Computed values

Al6NiCoRu [P-3m1, no. 164], (0001) plane strained biaxially by +2%, remaining dimensions unchanged
functional: PET-OMat-S (machine-learned potential)
strain energy: 9.371 meV/atom
mean in-plane stress σ∥ (positive = tensile): 4.617 GPa